First-principles data

formula & system & theory & remark & upper cutoff frequency for 50% of the cumulative phonon thermal conductivity [THz] & MFP at the 50% point of the phonon thermal conductivity accumulation function [nm] \\
\hline
cubic boron phosphide & boron-site cobalt, charge +1, 1 unpaired electron, no free-carrier scattering, 1e20 defects/cm³, 300 K, relaxation-time approximation & PBEsol (partly with r²SCAN force constants) + T-matrix and Boltzmann transport & the same calculation in r2SCAN missed its lab check on dopants that give free carriers; leaves out scattering by the defect's spin or reorientation; rough, as its spin state depends on the k-points & 6.8 & 52 \\